First-principles data

Crystal & Space group & measured & Functional & Result \\
\hline
TbZnPO & R-3m & - & HSE06+D3 & density ρ 7.04 g/cm^3; energy relative to competing phases -72 meV atom⁻¹ \\
montroydite (HgO) & Pnma & density = 11.14 g/cm³ (montroydite, orthorhombic) & rev-vdW-DF2 & density ρ 10.61 g/cm^3; energy relative to competing phases -342 meV atom⁻¹ \\
Ta$_{2}$CuS$_{4}$ & P3m1 & - & optB86b-vdW & density ρ 7.45 g/cm^3; energy relative to competing phases 27 meV atom⁻¹; electronic density of states at the Fermi level N(E$_{F}$) 0.35 per eV per atom \\
Zn2Sn2SbP3 & C2 & - & r²SCAN+rVV10 & density ρ 4.98 g/cm^3; energy relative to competing phases 32 meV atom⁻¹; cohesive energy 3.14 eV atom⁻¹ \\
ZnNiSc & Pnma & - & r2SCAN & density ρ 6.13 g/cm^3; energy relative to competing phases 20 meV atom⁻¹; cohesive energy 3.84 eV atom⁻¹; electronic density of states at the Fermi level N(E$_{F}$) 0.49 per eV per atom \\
NbIr$_{16}$Ca$_{7}$O$_{48}$ & C2/m & - & r2SCAN & density ρ 7.78 g/cm^3; energy relative to competing phases 62 meV atom⁻¹; cohesive energy 5.17 eV atom⁻¹ \\
VTmO$_{3}$ & Pnma & - & r2SCAN & density ρ 8.17 g/cm^3; energy relative to competing phases -27 meV atom⁻¹ \\
Ga2TiO5 & Cmcm & - & r2SCAN & density ρ 5.00 g/cm^3; energy relative to competing phases 43 meV atom⁻¹; cohesive energy 5.58 eV atom⁻¹ \\
WScSi & Pnma & - & r2SCAN & density ρ 8.45 g/cm^3; energy relative to competing phases 6 meV atom⁻¹; cohesive energy 6.13 eV atom⁻¹; electronic density of states at the Fermi level N(E$_{F}$) 0.41 per eV per atom \\
CdCu$_{2}$SiSe$_{3}$S & Pmn2$_{1}$ & - & r2SCAN & density ρ 5.17 g/cm^3; energy relative to competing phases 2 meV atom⁻¹; cohesive energy 3.53 eV atom⁻¹ \\
Li3Pb & Fm-3m & density = 5.06 g/cm³ (β-Li3Bi type, X-ray density, X-ray diffraction) & r2SCAN & density ρ 5.12 g/cm^3; energy relative to competing phases 1 meV atom⁻¹; cohesive energy 2.27 eV atom⁻¹; electronic density of states at the Fermi level N(E$_{F}$) 0.31 per eV per atom \\
Sr2CoN2 & I4/mmm & - & r2SCAN & density ρ 4.70 g/cm^3; energy relative to competing phases -3 meV atom⁻¹; cohesive energy 4.26 eV atom⁻¹ \\